First-principles data

| crystal | space group | case | method | ε(0) | lab value |
|---|---|---|---|---|---|
| geikielite (MgTiO3) | R-3, rhombohedral | - | r2SCAN | 17.9 | static permittivity = 16 (ceramic, at 1 MHz) |
| 6H-SiC | P63mc | +1% biaxial strain in the (11-20) plane | PBEsol | 10.7 | unstrained SiC (6H, P63mc): static permittivity = 9.7 (298 K) |
| HfZrGe2O8 | I-4m2, tetragonal | +1.5% biaxial strain in the (100) plane | r2SCAN | 15.4 | - |
| RbScF2Cl2 | P4/mmm, tetragonal | - | PBEsol | 8.0 | - |